Simulation summary

| formula | space group | system | functional | remark | result |
|---|---|---|---|---|---|
| Au | Fm-3m | 1/2⟨110⟩ 60° dislocation, Burgers vector 1/2⟨110⟩, line along ⟨110⟩, glide plane (111), dipole array with cores 22 Å apart | PBEsol | not checked against measurements | dislocation formation volume per unit length 2.5 Å³/Å |
| In-Ga-Zn oxide (amorphous, 10:1:1 metal atomic ratio) | - | O atom (neighbours In at 2.00 Å (which has 5 O), In at 2.09 Å (5 O), In at 2.12 Å (6 O)), defect-free, quenched sample 7 | r²SCAN | not checked against measurements; a learned potential made the glass | initial-state ΔBE(O 1s) vs. the O mean in the defect-free film -0.23 eV |
| N2H4* → NH2NH* + H* on Ir(211) precovered with 12.8 F/nm² | - | 1.09 nm² cell | harmonic transition-state theory on rev-vdW-DF2 | this method missed its lab check on clean surfaces' barriers; any barrier to entering the layer is left out | log₁₀ of the reaction probability per gas-surface collision at 300 °C, without blocking by the layer 0.0 |
| monoclinic zirconium oxide | - | Cr_Zr, charge +1, spin 1/2, about C1 symmetry, nucleus: Zr with 7 O at 2.03 to 2.30 Å, 3.13 Å from the atom with the most spin | DD-PBE0 on HSE06 geometries | - | spin-up minus spin-down electron count in the atom's Voronoi cell 0.005 electrons |
| In-Ga-Zn oxide (amorphous, 5:1:6 metal atomic ratio) | - | O atom (bonded to 3 In and 1 Zn; 2.89 Å from the defect) at interstitial H (charge +1; as a hydroxyl; nearest metals In at 2.6 Å, Zn at 2.7 Å, In at 2.8 Å, In at 2.8 Å and Ga at 2.9 Å) | r²SCAN | not checked against measurements; a learned potential made the glass; without the cell's charged background, about 0.2 eV higher per unit of positive charge; with the core hole its sign may differ | initial-state ΔBE(O 1s) vs. the O mean in the defect-free film 0.10 eV; change in the atom's initial-state O 1s binding energy on introducing the defect 0.02 eV |
| a shorted capacitor of polar (Pca21) ZrO2 (001) between Cr(110) electrodes | - | 8 cation planes thick, bcc Cr strained to fit the film, abrupt single-domain model, polarization counted from cubic fluorite | PBEsol on r²SCAN+rVV10 geometries | the same calculation in r2SCAN+rVV10 missed its lab check; includes any change in the interface's bonding | switching-induced shift of the electron injection barrier (P away from minus toward the electrode) 0.15 eV |
| Ru(0001), with a quarter layer of O in hcp hollows (2×2) | - | surface O atom (bonded to Ru, and to W of the adsorbate; 1.0 Å above the adsorbate-free surface's top heavy atom) beside reacted WCl6 (split into Cl4W (on O and Ru) and 2 × Cl (on Ru)), coverage 0.99 per nm² | PBEsol ΔSCF on r²SCAN+rVV10 geometries | its lab check passed, but had no case like this; other products may be lower | EB(O 1s) (EF = 0, calibrated to one experimental line) 530.70 eV |
| amorphous gallium zinc oxide with an atomic Ga:Zn ratio of 1:2 | - | Ga atom (bonded to 4 O; 3.46 Å from the defect) at an O vacancy (charge 0; the missing O was bonded to 1 Ga and 2 Zn; nearest metals Ga at 1.5 Å, Zn at 1.5 Å, Zn at 1.9 Å, Ga at 3.0 Å and Zn at 3.3 Å) | r²SCAN | such values missed their lab check; a learned potential made the glass | C_Q (e²qQ/h) of ⁷¹Ga -7.2 MHz; electric-field-gradient (EFG) asymmetry η 0.72 |
| NO adsorbed on hydroxylated wurtzite ZnO(0001), with 5.6 bridging OH per nm² | - | coverage 0.92 per nm², intact | r²SCAN+rVV10 | a self-trapped state could be lower; the gap nearly closes, so it's sensitive to the cell and method; the slab has an unscreened polarization field; a bond of the surface opens | total Bader charge summed over the adsorbate atoms, net of nuclear charge -0.09 e; vacuum level shift upon adsorption 0.59 eV; absolute Hirshfeld spin moment of the adsorbate 0.01 Bohr magnetons |
| cuprite dicopper oxide | - | N_O-Cl_O associate, in its lowest form at each charge | HSE06 | not checked against measurements | relaxation volume of the defect with charge 0 15.4 Å3; (dE_f/dε_∥)_min over orientations, (001) biaxial strain, tension positive, q = 0 -64 meV/%; largest (most positive or least negative) strain derivative of the formation energy among defect orientations, (001) biaxial tension, q = 0 -18 meV/%; strain derivative of the defect formation energy for uniaxial stress along [110] (tensile strain positive), charge state 0, minimum over defect orientations -29 meV/%; strain derivative of the defect formation energy for uniaxial stress along [110] (tensile strain positive), charge state 0, maximum over defect orientations -2 meV/% |
| substitutional N on an O site near the amorphous Al2O3/amorphous InGaZn4O7 interface | - | 2.3 Å into the amorphous Al2O3 from interface 1, at a site bonded to 4 Al | HSE06 | one site in one model; its depth differs with its charge | spin-only total magnetic moment of the supercell, charge state +2 1 Bohr magnetons; length of the shortest bond formed by the N atom, with O, charge state +2 1.325 Å; atomic charge of N in the intrinsic atomic orbital basis, charge state +2 -0.41 e; max. Hirshfeld spin per atom (N, q = +2) 0.55 Bohr magnetons |
| amorphous In-Ga-Zn oxide (In:Ga:Zn = 3:1:1) | - | In atom (with a share of the trapped electrons; neighbours O at 2.14, 2.27, 2.28, 2.37 and 2.38 Å; nearest metal Zn at 2.76 Å; 1.83 Å from the defect) at an O vacancy (charge 0; the missing O was bonded to 2 In and 2 Zn; nearest metals Zn at 1.6 Å, Zn at 1.8 Å, In at 1.8 Å, In at 2.5 Å and Zn at 3.7 Å) | r²SCAN | not checked against measurements; a learned potential made the glass; with the core hole its sign may differ | initial-state ΔBE(In 1s) vs. the In mean in the defect-free film 0.47 eV; change in the atom's initial-state In 1s binding energy on introducing the defect 0.31 eV |
| zincblende carborundum | - | W_C, charge +4, W relaxed off the site, like an interstitial beside a vacancy | PBEsol (partly with r²SCAN force constants) + T-matrix | not checked against measurements; the defect's scattering is probably a little low; a charged defect's resonance can depend on the cell's size | frequency of the lowest phonon-scattering resonance, sharp or broad, determined from scattering phase shifts 2.6 THz |
| In-Ga-Zn oxide (amorphous, 1:4:1 metal atomic ratio) | - | O vacancy holding one H (charge 0; as H on metal; the missing O was bonded to 1 In and 2 Ga; nearest metals Ga at 1.7 Å, Ga at 1.9 Å, In at 2.4 Å, Ga at 3.4 Å and Zn at 3.5 Å) | HSE06 on r²SCAN geometries | not checked against measurements; a learned potential made the glass; it may ionize in a larger cell; this form is never the stable one in HSE06 | square root of the second central moment of the full EPR spectrum due to In, Ga and H hyperfine interactions 130.4 mT; rms EPR linewidth ΔB_rms (whole pattern, In, Ga and H hyperfine structure, top-contributing nucleus left out) 42.1 mT; unpaired-spin participation ratio relative to the cell size (about 170 atoms) 0.023 |
| initially bare monoclinic WO3 (001) surface after exchanging 3.7 O nm⁻² for 2 Br apiece | - | removal of one surface atom as WO2Br2(g), 1.08 nm² cell | HSE06//r²SCAN+rVV10 | not checked against measurements; an upper bound | lowest removal energy found among the sites, with any ligands supplied by the surface 2.43 eV |
| clean GaP(110) slab | - | reaction As(CH3)3(g) → As(CH3)2* + CH3* (dissociative adsorption; As(CH3)2 goes to the P atom and CH3 to the Ga atom) at two bonded surface atoms (bare Ga and bare P), 1.25 nm² cell | r²SCAN+rVV10 | - | change in outward electric dipole moment per cell on forming the activated complex from the unreacted surface 0.74 e Å; Δμ (outward, per cell), adsorbed products minus pre-step surface 0.44 e Å |
| hexagonal lanthanum(III) oxide | P-3m1 | B_i, in the lowest form on its migration path | PBEsol | a rival form or path lies close; the supercell may bias an open shell's anisotropy; not checked against measurements | lowest principal value of the force dipole tensor at defect charge q = -1, Fermi level at the top of the valence band (positive when it dilates the crystal) 14.8 eV; middle eigenvalue of the elastic dipole tensor, charge state -1, EF at the valence band maximum (positive for lattice expansion) 18.1 eV; largest eigenvalue of the defect force-dipole tensor at charge -1, with the Fermi level at the valence band edge (positive when the defect expands the lattice) 19.3 eV |
| beta-Si3N4 | P63/m | B on Si's site next to a vacancy of N, on the N site with 3 Si neighbours at a mean 1.73 Å, net spin 0 μB at charge +2 and 1 μB at charge +1 | r²SCAN + one-dimensional multiphonon theory with HSE06 coupling | one charge is never the lowest (negative U); the carrier changes its orbital on the way; such values missed their lab check badly, and real capture can be far faster | hole capture cross section by direct multiphonon emission at 300 K for the defect in charge state +1 7e-23 cm² |
| acetone adsorbed on Si(111), with one H on each top Si atom | - | coverage 0.87 per nm², reacted: C3H7O (with H from the surface, on Si) | r²SCAN+rVV10 | not checked against measurements; other products may be lower | reactive adsorption energy relative to the gas-phase molecule (negative = exothermic) -1.67 eV |
| am-In2O3 | - | O atom (bonded to 4 In; 3.40 Å from the defect) at an O vacancy (charge +2; the missing O was bonded to 4 In; nearest metals In at 2.4 Å, In at 2.4 Å, In at 2.4 Å, In at 2.5 Å and In at 3.1 Å) | HSE06 on r²SCAN geometries | such values missed their lab check; a learned potential made the glass | ¹⁷O quadrupolar coupling constant C_Q -1.30 MHz |
| amorphous Ga2O3 | - | Ga atom (with a share of the trapped electrons; neighbours O at 1.85, 1.90 and 1.93 Å; nearest metal Ga at 2.47 Å; 3.62 Å from the defect) at interstitial H (charge -1; as a hydroxyl; nearest metals Ga at 2.4 Å, Ga at 2.4 Å, Ga at 2.6 Å, Ga at 2.6 Å and Ga at 2.6 Å) | r²SCAN | such values missed their lab check; a learned potential made the glass; metals trap two of the electrons; includes a lasting rearrangement of the glass | C_Q (e²qQ/h) of ⁷¹Ga -21.3 MHz; electric-field-gradient (EFG) asymmetry η 0.77 |
| gas-phase dissociative ionization e⁻ + VHEt3 → VHEt2⁺ (rearranged) + C2H5 + 2 e⁻ | - | - | ωB97M-V//ωB97X-D3(BJ) | not checked against measurements; unsure, as CCSD(T) disagrees; a ground state's spin is unsure | thermodynamic threshold (T = 0 K) 8.30 eV |
| cubic yttrium(III) oxide | Ia-3 | Ge_Y-F_O associate, charge -1, spin 1/2, on the Y site with 6 O at a mean 2.28 Å, about C1 symmetry, nucleus: F with 3 Y at 2.20 to 2.38 Å, part of the defect, 2.93 Å from the atom with the most spin | r²SCAN on HSE06 geometries | in a test radical the isotropic part was over 25% off the all-electron value | a_iso(¹⁹F) -33.8 MHz; anisotropic hf coupling A_aniso of ¹⁹F (A∥ = A_iso + 2A_aniso) -5.09 MHz |
| OH/H-terminated Ge(100)-(2×1) (one of each per dimer, all OH on one side of the row) | - | etch step (*Ge)2(*GeH)Ge(OH) + H2O(g) + H2O(g) → (*Ge)(*GeH)Ge(OH)2 + *GeH + H2O(g) (H2O breaking the Ge-Ge back bond, with a second H2O as the proton's relay), at the Ge that starts bonded to O at 1.80, Ge at 2.44, Ge at 2.45 and Ge at 2.52 Å, whose 2.45 Å bond breaks, 1.28 nm² cell | transition-state theory on HSE06-D3(BJ)//r²SCAN+rVV10 | r2SCAN+rVV10 missed its lab check on barriers | log10(k/s⁻¹) for barrier crossing from the adsorbed state at 25 °C -22.7; log10(k/s⁻¹) for barrier crossing from the adsorbed state at 250 °C -8.0; log10(k/s⁻¹) for barrier crossing from the adsorbed state at 600 °C -0.2 |